When C$_\text{O}$-Lu$_\text{Hf}$ in monoclinic HfO$_{2}$ [P2$_{1}$/c] is calculated with HSE06, the binding energy (positive if they attract) (C_O(+4) + Lu_Hf(-1) → C_O–Lu_Hf(+3)) is 1.09 eV, the binding energy (positive if they attract) (C_O(+3) + Lu_Hf(-1) → C_O–Lu_Hf(+2)) is 1.07 eV, the binding energy (positive if they attract) (C_O(+1) + Lu_Hf(-1) → C_O–Lu_Hf(0)) is 0.53 eV and the binding energy (positive if they attract) (C_O(-2) + Lu_Hf(-1) → C_O–Lu_Hf(-3)) is -0.88 eV.